Computed values

We ran r2SCAN+D3(BJ) on orthorhombic ordered VS₀.₅Se₁.₅ (space group Pmm2) and found that its mean atomic volume is 19.7 Å³ per atom.
We ran r2SCAN meta-GGA on WMo3TiC5 (space group Amm2) (on the lattice of WMo3CrC5) and found that its density of electronic states g(E) within roughly 0.2 eV on either side of the Fermi level is 0.437 states/eV per atom.
When VPt3Zn2 (space group P4/mmm) (+0.8% biaxial strain in the (001) plane) is calculated with DFT (PBEsol), the mean atomic volume is 14.0 Å³ per atom.
When Pb2GeO4 (space group I4/mmm) (on the lattice of Ca2GeO4) is calculated with DFT (PBEsol), the optical transition energy (median) is 6.141 eV.
We ran HSE06 hybrid DFT on Y2CuZn4Ga3 (space group P-4m2) (remark: without LO-TO splitting) and found that its ω_max(Γ) is 252 cm⁻¹.
We ran DFT (PBEsol) on trigonal AlNdSi₂ (space group P3̄m1) and found that its magnetic moment per atom is 0.85 μB/atom.
Experiment gives unstrained Cu2SrO2 (tetragonal, I41/amd) an optical gap of 3.3 eV (direct, approximate). We ran r2SCAN meta-GGA on tetragonal Cu₂SrO₂ (space group I4₁/amd) (+1% biaxial strain in the (001) plane) and found that its calculated minimum vertical band gap is 2.177 eV.
We ran EAM (force field) on TaW3Cu2 (space group Cmmm) (+1.5% uniaxial strain along [010]) (remark: doubtful: it relaxed to a cell whose proportions differ from the given one's by over 8%) and found that its mean atomic volume is 15.5 Å³ per atom.
We ran r2SCAN+D3(BJ) on monoclinic SnTeS₄ (space group P2/m) (+3% shear strain between [100] and [010]) and found that its conduction-band effective mass is 0.43 m0.
When VHf2SeS5 (space group Cm) is calculated with DFT (PBEsol), the magnetic moment per atom is 0.11 μB/atom.
We ran r2SCAN+D3(BJ) on monoclinic Ta₂Zr₂Se₇Te (space group Pm) and found that its mean distance d_avg of the 6 nearest atoms from the Zr site is 2.711 Å.
As measured, unstrained Al2Ru (Fddd) has a density of 6.206 g/cm³ (X-ray). We ran r2SCAN meta-GGA on tetragonal Al₂Ru (space group I4/mmm) (+1.5% biaxial strain in the (100) plane) and found that its c is 8.565 Å, its theoretical density is 6.139 g cm⁻³, its average nearest-neighbor distance is 2.595 Å, its smallest first-neighbour distance of ruthenium is 2.595 Å, its maximum first-shell bond length around ruthenium is 3.168 Å and its out-of-plane strain normal to (100) is -0.990 %.
We ran MS-B86bl on CoNiCu3Al5 (space group P4mm) and found that its magnetic moment per atom is 0.07 μB/atom.
When SrEuHg4Sn4 (space group P4mm) is calculated with r2SCAN meta-GGA, the magnetic moment per atom is 0.70 μB/atom.
We ran rev-vdW-DF2 on trigonal SnAs₄Se₇ (space group P3̄m1) and found that its mean atomic volume is 23.6 Å³ per atom.
When RuCo2NiAl4 (space group P4/mmm) is calculated with DFT (PBEsol), the Debye characteristic temperature from elastic data is 587.0 K and the spin polarization P close to the Fermi level is 1.10 %.
We ran rVV10 on AgCuNiSn (space group Pmmm) and found that its density of electronic states g(E) within roughly 0.2 eV on either side of the Fermi level is 0.476 states/eV per atom and its ⟨vF⟩ is 6.486 10⁵ m/s.
When monoclinic C₆H₁₂N₂Te₄Sn (space group C2/c) is calculated with optB88-vdW, the calculated minimum vertical band gap is 1.502 eV.
We ran mTASK on Na2UO4 (space group Pbam) and found that its harmonic mean of the directional hole effective masses is 3.110 m0.
We ran optPBE-vdW on tetragonal MoTa₅Si₄ (space group P4/m) and found that its density of electronic states g(E) within roughly 0.2 eV on either side of the Fermi level is 0.586 states/eV per atom.
We ran HSE06 hybrid DFT on tetragonal CuFeAg₂P₂O₈ (space group P4̄) (remark: doubtful: it relaxed to a cell whose proportions differ from the given one's by over 8%) and found that its maximum spin magnetic moment on a single atom is 3.540 μB.
Experiment gives MnF2 (rutile, P42/mnm) an ordered moment of 5 μB (for Mn). When tetragonal MnF₂ (manganese(II) fluoride) (space group I4/mmm) is calculated with DFT (PBEsol), the maximum spin magnetic moment on a single atom is 4.452 μB.
We ran PET-OMat-S (machine-learned potential) on monoclinic Ge₅SnS₅Se (space group Pm) and found that its VRH shear modulus G is 19.80 GPa, its E_Hill is 49.90 GPa, its VRH Poisson's ratio is 0.260, its longitudinal sound velocity vl (polycrystalline) is 3.706 km s⁻¹, its vt (polycrystal) is 2.110 km s⁻¹ and its Debye characteristic temperature from elastic data is 247.6 K.
When monoclinic Al₄BaO₇ (space group C2/c) (+1.2% uniaxial strain along [001]) is calculated with r2SCAN meta-GGA, the calculated VBM–CBM gap is 4.41 eV.